First-principles data

## SrSn2As2 (R-3m)
r2SCAN+rVV10 results
mass density: 5.73 g/cc
energy relative to the most stable decomposition products: -36 meV per atom
cohesive energy (E_coh): 3.65 eV atom⁻¹
N(E_F): 0.02 per eV per atom

## BiNbS2 (P-6m2)
rev-vdW-DF2 results
mass density: 6.98 g/cc
energy relative to the most stable decomposition products: 6 meV per atom
N(E_F): 0.22 per eV per atom

## Cs2Mo3Te3 (P-6m2, no. 187)
r2SCAN+rVV10 results
mass density: 6.11 g/cc
energy relative to the most stable decomposition products: 100 meV per atom
cohesive energy (E_coh): 3.99 eV atom⁻¹
N(E_F): 0.27 per eV per atom

## Li3P2 (R-3m)
DFT-PBEsol results
mass density: 1.87 g/cc
N(E_F): 0.27 per eV per atom

## AgPbS3Sc (Imm2, no. 44)
DFT (r2SCAN) results
mass density: 5.54 g/cc
energy relative to the most stable decomposition products: 80 meV per atom

## Cu3MgS8 (R-3, no. 148)
DFT (r2SCAN) results
mass density: 3.87 g/cc
energy relative to the most stable decomposition products: 38 meV per atom
cohesive energy (E_coh): 3.47 eV atom⁻¹
N(E_F): 0.43 per eV per atom

## BeV (P4/mmm, no. 123)
DFT (r2SCAN) results
mass density: 4.63 g/cc
cohesive energy (E_coh): 4.23 eV atom⁻¹
N(E_F): 0.824 per eV per atom

## HfLuN2 (I41/amd, no. 141)
DFT (r2SCAN) results
mass density: 12.92 g/cc
energy relative to the most stable decomposition products: 25 meV per atom
cohesive energy (E_coh): 7.07 eV atom⁻¹
N(E_F): 0.22 per eV per atom

## MgN2V (R-3m, no. 166)
DFT (r2SCAN) results
mass density: 4.65 g/cc
energy relative to the most stable decomposition products: 34 meV per atom
cohesive energy (E_coh): 5.17 eV atom⁻¹
N(E_F): 0.18 per eV per atom

## I7Nb3Se (P3m1, no. 156)
r2SCAN+D4 results
mass density: 5.92 g/cc
energy relative to the most stable decomposition products: -32 meV per atom

## KO12VW3 (R3, no. 146)
DFT (r2SCAN) results
mass density: 5.19 g/cc
energy relative to the most stable decomposition products: 23 meV per atom
cohesive energy (E_coh): 6.10 eV atom⁻¹

## BaLaAl2O6 (P4/mmm)
DFT (r2SCAN) results
mass density: 6.20 g/cc
energy relative to the most stable decomposition products: 100 meV per atom
cohesive energy (E_coh): 6.21 eV atom⁻¹
N(E_F): 0.50 per eV per atom